Simulation summary

Q: What does r2SCAN+SOC give for the (110) surface of Pt3AuZn4 (P4/mmm) (6.0 Å film) (remark: doubtful: it includes the strain energy of another functional's geometry)?
A: The E_surf is 1.57 J/m2.

Q: What does vdW-DF3-opt2 give for a (010)-oriented Co2Ge2La2N surface (C2/m) (slab thickness = 3.9 Å)?
A: The vacuum work function is 3.84 eV.

Q: What does DFT-PBEsol give for Hf3Mg5 (P4/mmm)?
A: The V/N is 21.9 Å3/atom.

Task: estimate the DFT-r2SCAN result for Zn_Pd (site 4 of 5) in CuMnPd14 (P4/mmm) (1 of 28 replaced).
Answer: substitution energy -1.12 eV